First-principles data

YSc4Ir5 in #123, (110) face, 9.1 Å thick film by GGA-PBEsol → surface energy 2.01 J m⁻²
MgPt5Al2 in #139, (100) face, 6.0 Å thick film by r²SCAN (remark: doubtful) → electronic density of states near the Fermi level (within about 0.2 eV) 0.531 states/eV per atom
TaNi4Al5 in #123, (110) face, 6.0 Å thick film by HSE → calculated energy band gap 0.00 eV
B1 chromium nitride by r²SCAN (remark: not the ground state) → lattice parameter along the a axis 4.182 Å; vs measured: a = 4.14 Å (X-ray diffraction)
In2Ga3Al2N7 in #8, Si atom occupying a Ga lattice site (site 3 of 3), 16.7% Si doping by mBJ → calculated maximum bandgap in the neighbourhood of the Fermi energy 1.953 eV, calculated gap between the highest occupied and lowest unoccupied levels 0.000 eV
In5AlAs3Sb3 in Amm2, neutral In vacancy (5-fold site), 24-atom cell by HSE → electronic density of states near the Fermi level (within about 0.4 eV) 0.301 states/eV per atom
In2Ga2Se5Te in P1, neutral In interstitial, 30-atom cell by r2SCAN+D3(BJ) → largest displacement of a host atom 0.366 Å
CaFe2Si2 in #139, Al atom occupying a Si lattice site, 1 of 10 replaced by GGA-PBEsol → substitution energy E_sub 1.49 eV
Fe4CoNi11 in #123, Cu atom occupying a Fe lattice site (site 3 of 3), 25% Cu doping by HSE → electronic density of states near the Fermi level (within about 0.4 eV) 0.200 states/eV per atom, near-E_F spin polarization -12.85 %, net spin magnetization integrated over the cell 20.85 μ_B, largest on-site spin moment 3.486 μ_B
MgY2Ag in #123, (110) face, 13.0 Å thick film by LDA → calculated energy band gap 0.00 eV
CaMgO2 (calcium magnesium oxide), thin film exposing the (010) face, around 9 angstroms thick, outermost magnesium swapped out for cadmium by HSE → ionization energy 4.64 eV
SrCdAsI in R-3m, sheet, 1 layer by HSE12 → conduction band minimum below the vacuum level 4.38 eV
Sc4SnC2Se in #187, neutral Se on the Sn site, 32-atom simulation cell by HISS → electronic density of states near the Fermi level (within about 0.4 eV) 0.130 states/eV per atom
SrZnSi in #194 by r²SCAN → electronic density of states near the Fermi level (within about 0.4 eV) 0.220 states/eV per atom
ordered In0.75Ga0.25As in #221 by GGA-PBEsol → E_form -0.03 eV atom⁻¹
FrLuS2, thin film exposing the (11-20) face, ~8 Å thick, indexed on the ordered crystal's axes, outermost Fr replaced by K by GGA-PBEsol → conduction band minimum below the vacuum level 2.32 eV
Cd4ZnS3Se2 in Cm, (010) surface, 8.2 Å film by r²SCAN → conduction band minimum below the vacuum level 4.07 eV
Y3Sc3RhPbSi in #174 by GGA-PBEsol → mixing enthalpy with respect to P-62m Y3Sc3RhSi2 and P-62m Y3Sc3RhPb2 4.091 meV atom⁻¹
Ir4CoRu4 in #44 by HSE → electronic density of states near the Fermi level (within about 0.4 eV) 0.706 states/eV per atom
pyrite-type ruthenium dioxide, Sb atom occupying a Ru lattice site, 1 of 8 replaced by GGA-PBEsol → electronic density of states near the Fermi level (within about 0.4 eV) 0.571 states/eV per atom
SnGe5Te6 in #6, neutral Ge vacancy (site 1 of 3), pure-element reservoirs, 24-atom supercell by SevenNet-l3i5 (machine-learned potential) → defect formation energy 0.27 eV
Fe5Ir in #65, (100) face, 6.1 Å thick film by PBEsol+DMFT → long-time d-shell moment in the paramagnet (maximum over sites) 2.440 μ_B, largest unscreened (instantaneous) d-shell local moment 2.718 μ_B
TlSe-type In0.5Ga0.5Se, Hg atom occupying a Ga lattice site, 1 of 8 replaced by r²SCAN → electronic density of states near the Fermi level (within about 0.4 eV) 0.214 states/eV per atom
Sr3Ga2As4 in #12, Cd atom occupying a Ga lattice site, 1 of 6 replaced by r²SCAN → lattice parameter b 4.185 Å, length of lattice vector c 9.897 Å, average bond length at the dopant site (4 nearest neighbors) 2.734 Å